First-principles data

Task: estimate the PBE+D3(BJ) result for AlAs2BInP [C2221, #20] (remark: doubtful: it includes the strain energy of another functional's geometry).
Answer: energy of mixing ΔE_mix (reference states: In2BPAs2 and Al2BPAs2, both in space group I-4m2) 3.416 meV per atom